Computed values

[r²SCAN+rVV10] Ga2BiGe4SbTe12 [P1, No. 1]: net magnetic moment = 0.00 μB per atom
[r2SCAN meta-GGA] Rh2B [P63/mmc]: net magnetic moment = 0.00 μB per atom
[r2SCAN meta-GGA] Be31ZnO32 [P-43m, No. 215]: net magnetic moment = 0.00 μB per atom
[r2SCAN meta-GGA] Sc2SiBSe [P63/mmc, No. 194]: net magnetic moment = 0.00 μB per atom
[r²SCAN+rVV10] NaAu4Ga2 [P21/c]: net magnetic moment = 0.00 μB per atom
[r2SCAN meta-GGA] HfCuTlSe3 [Cmcm, No. 63]: net magnetic moment = 0.00 μB per atom
[r2SCAN meta-GGA] AlAsO4 [I41md, No. 109]: net magnetic moment = 0.00 μB per atom
[r2SCAN meta-GGA] Ir3KTe8 [P-1, No. 2]: net magnetic moment = 0.00 μB per atom
[r²SCANh] SnCuBiPbSe4 [R3m, No. 160]: net magnetic moment = 0.00 μB per atom
[r²SCAN+rVV10] Sc3MgNOF12 [R3m, No. 160]: net magnetic moment = 0.00 μB per atom
[r²SCAN+rVV10] Sn2PdTl2Cs2Te9 [P42/mcm, No. 132]: net magnetic moment = 0.00 μB per atom
[r²SCAN+rVV10] O2NbF6 [Immm, No. 71]: net magnetic moment = 0.00 μB per atom